Q: What does vdW-DF-C09 give for HfTiMoNi (P4mm, no. 99) (remark: without LO-TO splitting)?
A: The highest zone-center phonon frequency is 278 cm⁻¹.

Task: estimate the DFT (LDA) result for the MnAlSi (001) surface (P4/nmm, no. 129) (11.4 Å thick film).
Answer: density of states within about 0.2 eV of the Fermi level 0.679 states/eV per atom, spin polarisation near the Fermi level -32.77 % and largest spin moment on one atom 1.879 μB

Q: What does r2SCAN+D3(BJ) give for VSe₅ (Cmcm, no. 63)?
A: The lattice constant a is 3.570 Å, the lattice constant b is 13.37 Å, the lattice constant c is 11.92 Å, the density is 5.204 g/cm³, the mean distance to the nearest neighbour is 2.471 Å and the mean spacing of the layers is 6.683 Å.

Task: estimate the r2SCAN+D3(BJ) result for Cd_{Ga} (site 1 of 4) in In₄Ga₄SSe₇ (Cm, no. 8) (on 1 of 8 sublattice sites).
Answer: lattice constant a 32.94 Å, lattice constant b 3.905 Å, lattice constant c 6.784 Å, mean distance from the doped site to its 4 nearest neighbours 2.647 Å and change in volume per atom 0.124 %

Q: What does DFT-HSE06 give for the LuCuO₂ (112̄0) surface (R3̄m, no. 166) (3.4 Å thick film)?
A: The theoretical smallest direct gap is 3.538 eV.

Q: What does mBEEF give for the Ba₂BiNbO₆ (010) surface (C2/m, no. 12) (12.0 Å thick film) (remark: doubtful: it includes the strain energy of another functional's geometry)?
A: The surface energy is 0.4 J/m².

Task: estimate the DFT-r2SCAN result for S_{O} in LaNbPO (P4/nmm, no. 129) (on 1 of 8 sublattice sites).
Answer: density of states within about 0.4 eV of the Fermi level 0.351 states/eV per atom

Q: What does DFT-r2SCAN give for a neutral Y vacancy (next to 4 S and 2 Se) in YAgSSe (Cmm2) (32-atom cell, from the pure elements)?
A: The formation energy is 8.1 eV.